First-principles data

r2SCAN ΔSCF on r2SCAN+rVV10 geometries gives a surface Hf atom (bonded to 6 O, and to As of the adsorbate; 1.1 Å below the adsorbate-free surface's top heavy atom) beside intact adsorbed AsH3 on hydroxylated (001) surface of monoclinic HfO₂ with 7.6 bridging OH groups per nm² (adsorbate coverage of 0.95 per nm²) (remark: its lab check passed, but had no case like this; less sure for a transition metal in a compound) a XPS chemical shift of Hf 4f7/2 from the substrate component of -0.04 eV, a Hf 4f7/2 CLS in the initial-state approximation, relative to the substrate peak of -0.17 eV and a final-state term of ΔE_B(Hf 4f7/2) relative to the substrate peak of 0.13 eV.